Calculated properties

Formula  Space group  Case  Theory  Result
Mo₂GeSi₃  No. 38  -  PBEsol  density of states within about 0.2 eV of the Fermi level 0.098 states/eV per atom
Zn₂SSe  No. 115  +1.5% (001) biaxial strain  PET-OMat-S (machine-learned potential)  volume 22.2 Å³ per atom